First-principles data

According to RPBE//r²SCAN+rVV10, the etch step (*O)3SiCl + Cl2(g) → (*O)2SiCl2 + *OCl (Cl2 breaking the Si-O back bond) on (101) surface of α-cristobalite SiO₂ with a single-silanol density of 4.9 nm⁻² (cell area 1.63 nm²) (remark: not checked against measurements) has an adsorption energy before reaction (negative if bound) of 0.10 eV, a reaction energy (from the separated reactants to the product) of 2.90 eV and a reaction energy (from the separated reactants to the product, at the best site found) of 2.85 eV.